Calculated properties

At the GGA-PBEsol level, migration of the chromium interstitial in α-quartz germanium(IV) oxide (path: the lowest for long-range travel along one line, charge +3) (remark: not checked against measurements) shows a migration barrier of 0.62 eV. According to r²SCAN ΔSCF on HSE06 geometries, a Zn atom (bonded to 3 O at 1.86 to 1.92 Å; 1.3 Å from the defect's centre; 1.5 Å into the amorphous In3GaZn2O8 from the interface) at an O vacancy with added 2 H (charge +4; 0.3 Å into the amorphous In3GaZn2O8 from the interface) in a stack of amorphous In₃GaZn₂O₈ with an amorphous HfO₂ overlayer (remark: atoms' shifts narrowly missed their lab check; one small model of the interface; includes a wider rearrangement of the stack; the passivant doesn't stay bonded at the defect) has a core-level Zn 2p binding-energy shift (relative to the mean line inside the amorphous In3GaZn2O8 without the defect) of 1.56 eV. According to RPBE//rev-vdW-DF2, MoBr₂* + H* → MoBr* + HBr* on the Si-terminated (10-11) surface of hexagonal MoSi₂ has an activation barrier from the separately adsorbed reactants of 1.10 eV. According to r²SCAN, anatase TiO2 (I41/amd) with Sb on 3.12% of the Ti sites (9.1×10²⁰ cm⁻³) (periodic array of neutral dopants, at the undoped r2SCAN lattice, no spin-orbit coupling) (remark: not checked against measurements) has a Fermi level above the conduction band edge (undoped host with as many electrons in jellium) of 0.317 eV. According to harmonic transition-state theory on RPBE//rev-vdW-DF2, the reaction SiHOCH3* → CH3O* + SiH* on Si-terminated ZrSi2(021) (axes c < a < b) has a log10 of the forward rate constant in s⁻¹ (200 °C) of 9.5, a log10 of the forward rate constant in s⁻¹ (300 °C) of 10.2, a log10 of the forward rate constant in s⁻¹ (400 °C) of 10.7 and a log10 of the backward rate constant in s⁻¹ (300 °C, per site at unit coverages) of 1.7. At the r²SCAN level, an In atom (bonded to 5 O; to 6 O without the defect; 2.42 Å from the defect) at an O vacancy holding two H (charge +2; as one H on metal and a hydroxyl; the missing O was bonded to 4 In; nearest metals In at 1.9 Å, In at 2.4 Å, In at 2.5 Å, In at 2.9 Å and Zn at 3.5 Å) in amorphous oxide of In and Zn in the atomic ratio 2:1 (remark: not checked against measurements; a learned potential made the glass; without the cell's charged background, about 0.2 eV higher per unit of positive charge; with the core hole its sign may differ) shows an initial-state In 1s binding-energy shift (relative to its element's mean in the defect-free film) of 0.32 eV and an initial-state In 1s binding-energy shift (relative to the same atom without the defect) of 0.48 eV. According to r²SCAN+rVV10, Sr/Sn co-doped zinc-blende AlN (12.5% Sr and 12.5% Sn, as fractions of cation sites) (stress-free, one quasi-random Al36Sr6Sn6N48 cell) has an effective coordination number of Al of 3.9, a mean bond length of Al of 1.912 Å, an effective coordination number of Sn of 4.0, a mean bond length of Sn of 2.065 Å, an effective coordination number of Sr of 4.0 and a mean bond length of Sr of 2.376 Å. At the r²SCAN level, Ni interstitial at the perfect screw dislocation in elemental silicon [No. 227] (Burgers vector 1/2⟨110⟩, line along ⟨110⟩, core structure: glide set, reconstructed with a double period, one defect per 15.4 Å of line) (remark: this method missed its lab check) shows a binding energy to the dislocation (positive if they attract, Fermi level 0.21 eV above the valence band) of 0.72 eV and a binding energy to the dislocation (positive if they attract, Fermi level 0.57 eV above the valence band) of 0.72 eV.